Computed values

a-SiO₂ (4.1 OH/nm²), band of the C-C stretch of CH2 bonded to C and Si (mixed with the C-C stretch of CH3 bonded to C; rock of CH3 bonded to C; one mode per cell) at the reacting site after the step O-H* + O-Si(nPr)Cl2* → (O)2Si(nPr)Cl* + HCl (earlier: Si(nPr)Cl3 binds at O-H and loses Cl as HCl), 1.5 nm² cell
functional: rev-vdW-DF2
remark: one small patch, and a learned potential made the glass; the product may have lower forms
mean internuclear distance r of the bonds taking part in the stretch: 1.539 angstrom